Crystal, Symmetry, Theory, Result
orthorhombic Ga4NiY, "Cmcm, no. 63", r²SCAN, ε_2 at 0.5 eV excluding the intraband (Drude) term 76; ε_2 at 0.75 eV excluding the intraband (Drude) term 56; ε_2 at 1 eV excluding the intraband (Drude) term 37; ε_2 at 1.25 eV excluding the intraband (Drude) term 34; ε_2 at 1.5 eV excluding the intraband (Drude) term 32; ε_2 at 2 eV excluding the intraband (Drude) term 27
orthorhombic CaCoIn4, "Pmma, no. 51", r²SCAN, PDOS(E_F) of calcium 3d orbitals per eV per atom of Ca 0.19; PDOS(E_F) of cobalt 3d orbitals per eV per atom of Co 0.53; PDOS(E_F) of indium 5s orbitals per eV per atom of In 0.025; PDOS(E_F) of indium 5p orbitals per eV per atom of In 0.17
La4PtGa3, Pmm2, r²SCAN, DOS at E_F with SOC 0.82 per eV per atom
orthorhombic Cl4CrLi, "Imma, no. 74", r2SCAN+U, electron mass parallel to the a-axis 1.0 m_e; electron m* (∥ b) 3.1 m_e